Calculated properties

With HISS, we obtain for an O vacancy near the Al₂O₃/In-terminated InP(001) interface (1.1 Å into the amorphous Al2O3 from interface 1, the upper cation-terminated (001) face of InP against Al2O3, at a site bonded to 2 Al + 1 In, Fermi level at the VBM of InP, against O2 molecules) (remark: one site in one model; not checked against measurements) a formation energy (q = +1) of 3.29 eV and a formation energy (q = 0) of 4.67 eV.
With HISS, we obtain for V_O near the interface of m-ZrO₂ (001) over amorphous SiO₂ (3.5 Å into the monoclinic ZrO2 from interface 2, at a site bonded to 3 Zr, Fermi level at the VBM of monoclinic ZrO2, against O2 molecules) (remark: one site in one model; not checked against measurements) a formation energy (q = 0) of 6.65 eV.
Calculations on an As vacancy near the Al₂O₃/Ga-terminated GaAs(001) interface (1.7 Å into the GaAs from interface 1, the upper cation-terminated (001) face of GaAs against Al2O3, at a site bonded to 4 Ga, Fermi level at the VBM of GaAs, against grey As) with DFT-HSE06 (remark: one site in one model; the defect moves or rebonds away from this site; includes a wider rearrangement of the stack; not checked against measurements) yield a formation energy (q = 0) of 3.11 eV.
Calculations on CH3CHI adsorbed on Ir(111) precovered with 1.9 hfac per nm² (1.61 nm² cell, hfac: hexafluoroacetylacetonate) with rev-vdW-DF2 (remark: this method missed its lab check on clean surfaces) yield a formation energy relative to CH₄(g), HI(g) and H₂(g) of 0.61 eV.
Calculations on CH₃CCHC(CH₃)O on the mixed aluminum/ruthenium-terminated RuAl (110) surface with r2SCAN+rVV10//rev-vdW-DF2 (remark: the same calculation in rev-vdW-DF2 missed its lab check; the slab's lower magnetic state isn't used) yield a formation energy relative to CH₄(g), H₂O(g) and H₂(g) of 3.99 eV.
Calculations on SiICH₃* on ScSi(010) (Sc/Si termination, cell with c < a < b) with optB88-vdW//rev-vdW-DF2 (remark: the same calculation in rev-vdW-DF2 missed its lab check; some starts fell apart, so it may be short-lived) yield an energy of formation from CH₄(g), SiH₄(g), HI(g) and H₂(g) of -0.29 eV.
With HISS, we obtain for interstitial H near the interface of amorphous Al2O3 on bixbyite In2O3(001) (2.1 Å into the amorphous Al2O3 from interface 1, bonded to 1 O at charge +1, bonded to 1 Al at charge -1, Fermi level at the VBM of bixbyite In2O3, against H2 molecules) (remark: one site in one model; not checked against measurements) a formation energy (q = +1) of -4.06 eV and a formation energy (q = -1) of 5.55 eV.
Calculations on HCOO* on F-precovered Rh(111), 9.9 F nm⁻² (cell cross-section 1.01 nm^2) with optB88-vdW//rev-vdW-DF2 (remark: the same calculation in rev-vdW-DF2 missed its lab check on clean surfaces) yield a formation energy relative to H₂O(g), CH₄(g) and H₂(g) of 1.20 eV and a shift in adsorption energy vs. the clean surface (positive if weaker) of 0.21 eV.
Calculations on Hf(HF)NF₂ on the mixed hafnium/nitrogen-terminated HfN (100) surface with r2SCAN+rVV10//rev-vdW-DF2 (remark: the same calculation in rev-vdW-DF2 missed its lab check) yield a ΔEf [Hf(s), HF(g), NH₃(g), H₂(g) reference] of -6.61 eV.
Calculations on substitutional C on the Si site near the SiO₂/4H-SiC(112̄0) interface (2.0 Å into the amorphous SiO2 from interface 2, at a site bonded to 1 C + 3 O, Fermi level at the VBM of 4H-SiC, against graphite and Si) with HISS (remark: one site in one model; not converged with the cell's size; not checked against measurements) yield a formation energy (q = -2) of 14.06 eV.
Calculations on AlH2Cp adsorbed on Al-terminated NiAl(100) with RPBE//rev-vdW-DF2 (remark: the same calculation in rev-vdW-DF2 missed its lab check; an adsorbate's ring lies on the surface, and has nearly left its metal) yield a formation energy (against AlH2Cp(g)) of -2.09 eV and a formation energy referenced to solid Al and gas-phase CH₄ and H₂ of 5.07 eV.
Calculations on cyclo[CCHCHCHCHCH] adsorbed on Si-terminated tetragonal WSi2(112) precovered with 14.5 Si per nm² (1.24 nm² cell) with r2SCAN+rVV10//rev-vdW-DF2 (remark: the same calculation in rev-vdW-DF2 missed its lab check on clean surfaces; the surface itself rearranges; the layer rearranges into a lower form than its reference; the search may have missed a lower arrangement of the layer) yield an E_f (vs. CH₄(g), H₂(g)) of 6.28 eV and a shift in adsorption energy vs. the clean surface (positive if weaker) of -0.19 eV.